First-principles data

formula	space group	functional	ρ_calc [g cm⁻³]	E_hull (compound itself excluded from the hull) [meV atom⁻¹]	atomisation energy per atom [eV/atom]
Tl6GeI10	P-31c, No. 163	r2SCAN+rVV10	6.84	7	2.52